{"compound": "amorphous InGaZnO4 of low density (5.53 g/cm³)", "system": "Zn atom (neighbours O at 1.93, 1.99 and 2.04 Å; H at 1.76 Å; nearest metal Zn at 3.02 Å; 1.76 Å from the defect) at an O vacancy holding two H (charge +2; as one H on metal and a hydroxyl; the missing O was bonded to 1 In, 1 Ga and 1 Zn; nearest metals Zn at 1.9 Å, In at 2.1 Å, Ga at 2.7 Å, Zn at 3.4 Å and Zn at 3.4 Å)", "method": "HSE06 ΔSCF on r2SCAN geometries", "remark": "not checked against measurements; a learned potential made the glass; without the cell's charged background, about 0.2 eV higher per unit of positive charge", "Zn 2p core-level binding energy shift relative to the Zn average in the defect-free film [eV]": 0.63}